formula  system  method  remark  distance from Sn to its nearest atom [Å]
single interstitial Sn atom in a-AlN  total cell charge +4, mean over cells of the lowest-energy site  r2SCAN  this method missed its lab check; a learned potential made the glass  2.06